r²SCAN predicts that a vacancy of Cd next to a vacancy of Te in zinc-blende CdTe (space group F-43m) (charge +2) has a Bader charge of Cd (one atom 5.7 Å from the defect's centre) of 0.59 e and a Bader charge of Cd (mean over 2 atoms 5.8 Å from the defect's centre) of 0.59 e.